Calculated properties

crystal & space group & case & functional & result \\
\hline
YN & Fm$\bar{3}$m & lattice fixed to that of ScN & PBEsol & mean distance to the closest neighbouring atom 2.236 angstrom; average Y-site bond length (6 nearest neighbors) 2.236 angstrom \\
SnSiO$_3$ & Pm$\bar{3}$m & - & MACE-MPA-0 (machine-learned potential) & longitudinal acoustic velocity (polycrystalline average) 6.575 km s⁻¹; transverse sound velocity v$_t$ of the polycrystalline aggregate 3.183 km s⁻¹; Debye temperature Θ$_D$ from the average sound velocity 487.9 K \\
Mg$_4$HfSiO$_8$ & F$\bar{4}$3m & - & r²SCAN & average electron effective mass 0.40 mₑ \\
InAlN$_2$ & P3m1 & -1% (0001) biaxial strain & PBE+D3 & V/N 12.8 Å³ per atom \\